First-principles data

PBE gives NiSi2 on Si, type B, 1/3 Ge in plane 1, doped to 2.5 × 10²⁰ cm⁻³ an electron barrier height of 0.433 eV, a work of separation of 2.27 J/m², an E_F depth into the slab bands of 0.00 eV and a log10 specific contact resistivity, p-type of -8.95 Ω cm².